| crystal | space group | case | method | remark | surface energy [J/m²] |
|---|---|---|---|---|---|
| scandium aluminum oxide (ScAl₃O₆) | P3̄m1 | (101̄0) surface plane, 5.4 Å film | DFT-PBEsol | doubtful: it includes the strain energy of another functional's geometry | 1.32 |
| hafnium tungsten vanadium carbide (HfWVC₃) | P3m1 | (112̄0) surface plane, 6.3 Å film | DFT-PBEsol | doubtful: it includes the strain energy of another functional's geometry | 3.22 |
| CoCu | P-6m2 | (11-20) surface, 8.6 Å film | DFT-PBE | doubtful: it includes the strain energy of another functional's geometry | 2.42 |
| rocksalt AgCl | - | (001) surface plane, 8.2 Å film | DFT (LDA) | doubtful: it includes the strain energy of another functional's geometry | 0.34 |
| In3GaAs2Sb2 | Cm | (010) surface, 4.4 Å film | DFT (r2SCAN) | - | 0.42 |
| 2H-LiNbS₂ | - | (112̄0) surface plane, 8.3 Å film | DFT (LDA) | doubtful: it includes the strain energy of another functional's geometry | 1.93 |
| Ge₄SeSnTe₄ | R3m | (112̄0) surface plane, 4.2 Å film | PET-MAD-S 1.6 (machine-learned potential) | - | 0.22 |
| calcium magnesium silicide (CaMgSi) | Pnma | (010) surface plane, 8.8 Å film | PET-OMAD-S (machine-learned potential) | - | 1.01 |
| intermetallic AlCu | Pmmn | (001) surface plane, 20.7 Å film | PBE+D4 | doubtful: it includes the strain energy of another functional's geometry | 1.81 |
| yttrium iridium cobalt silicide (YIrCoSi₂) | I4̄m2 | (100) surface plane, 7.9 Å film | DFT-PBE | - | 2.06 |
| intermetallic CoPtNi | P3m1 | (112̄0) surface plane, 6.6 Å film | DFT-PBE | - | 1.97 |
| CdSe | Fm-3m | (110) surface, 6.0 Å film | DFT-PBEsol | - | 0.68 |
| rocksalt HfN | - | (001) surface plane, 4.5 Å film | DFT (r2SCAN) | - | 1.67 |
| intermetallic Li₃Ga₂ | R3̄m | (0001) surface plane, 18.4 Å film | PET-OMAD-S (machine-learned potential) | - | 1.77 |
| breithauptite (NiSb) | P6₃/mmc | (112̄0) surface plane, 5.9 Å film | PET-OMat-S (machine-learned potential) | - | 0.96 |
| C₂N₂Nb₃Zr | P3m1 | (112̄0) surface plane, 7.7 Å film | PET-OMat-S (machine-learned potential) | - | 2.58 |